Computed values

* La2Pd4ZnSb3 [P-4m2]: DFT (r2SCAN) interband contribution to ε2 at 3 eV 9.7, interband contribution to ε2 at 5 eV 7.0